We ran PET-OMat-S (machine-learned potential) on trigonal SrMgAg2In2 (space group P-3m1, No. 164) and found that its volume per atom is 25.5 Å^3/atom.
When Mg2ZrSnO6 (space group R3) is calculated with HSE06, the theoretical minimum direct energy gap is 5.983 eV.
We ran PET-MAD-S 1.6 (machine-learned potential) on tetragonal Mg3NbAu4 (space group P4/mmm, No. 123) and found that its second-order elastic constant C44 is 64.20 GPa, its Poisson's ratio from the Hill-averaged bulk and shear moduli is 0.348, its longitudinal acoustic velocity (polycrystalline average) is 3.462 km s⁻¹, its transverse sound velocity v_t of the polycrystalline aggregate is 1.670 km s⁻¹ and its Θ_D (elastic) is 215.5 K.
When orthorhombic Pb2ZnS3 (space group Immm, No. 71) is calculated with LDA, the lowest zone-centre optic mode frequency (negative when imaginary) is -132.5 cm-1.
When tetragonal Li4TiS4 (space group I-42m, No. 121) is calculated with WC, the reciprocal of the direction-averaged inverse hole effective mass is 1.580 m0, the Voigt–Reuss–Hill shear modulus is 12.14 GPa, the isotropic Young's modulus in the Voigt–Reuss–Hill (VRH) scheme is 31.42 GPa, the second-order elastic constant C11 is 60.13 GPa and the second-order elastic constant C12 is 14.61 GPa.
We ran PBEsol on tetragonal Ta2Co (space group I4/mcm, No. 140) (+3% uniaxial strain parallel to [110]) (remark: doubtful: the average over energy may be far from the value at the Fermi level itself, and can even change the other way) and found that its DOS near E_F (about ±0.2 eV) is 0.846 states/eV per atom.
We ran r2SCAN on BaSeF6 (space group C2) (remark: doubtful: it includes the strain energy of another functional's geometry) and found that its E_f is -2.67 eV atom⁻¹.
When tetragonal Ni3HgAl2 (space group P4/mmm, No. 123) (fixed Ni3ZnAl2 cell) is calculated with vdW-DF-C09, the DOS near E_F (about ±0.2 eV) is 0.426 states/eV per atom.